Calculated properties

Q: What does HSE06 give for a (010) slab of In₄GaAs₂Sb₃ [Cm, #8] (d_slab = 4.4 Å)?
A: The VBM depth below vacuum is 5.31 eV.

Q: What does HSE06@PBE give for a (010) slab of HfZrO₄ [P2₁/m, #11] (d_slab = 5.4 Å)?
A: The VBM depth below vacuum is 6.71 eV.